## HfNbRh6 (No. 187), rhodium-site gold (Au_Rh) (site 2 of 2), 1-in-18 replacement
r²SCAN results
density of states within about 0.4 eV of the Fermi energy: 0.779 states/eV per atom

## Pt2NiCuAl6 (No. 156), neutral platinum self-interstitial (Pt_i), 30-site supercell
r2SCAN+SOC results
density of states within about 0.4 eV of the Fermi energy: 0.203 states/eV per atom

## β-Ti3Au (No. 223), titanium-site copper (Cu_Ti), 1-in-24 replacement
r²SCAN results
density of states within about 0.4 eV of the Fermi energy: 0.997 states/eV per atom

## VB2 (No. 164), boron-site tellurium (Te_B), 1-in-36 replacement
HISS+SOC results
density of states within about 0.4 eV of the Fermi energy: 0.284 states/eV per atom

## Ca2MgPd3Sb4 (No. 115), neutral calcium self-interstitial (Ca_i), 30-site supercell
GAM results
density of states within about 0.4 eV of the Fermi energy: 0.343 states/eV per atom

## LaAu5 (No. 191), lanthanum-site tantalum (Ta_La), 1-in-6 replacement
HSE results
density of states within about 0.4 eV of the Fermi energy: 0.411 states/eV per atom

## NbAsSe5, sheet
TM results
density of states within about 0.4 eV of the Fermi energy: 0.345 states/eV per atom

## MgYAu4Al2 (No. 166), neutral vacancy on the magnesium sublattice (V_Mg), 32-site supercell
AM05 results
density of states within about 0.4 eV of the Fermi energy: 0.367 states/eV per atom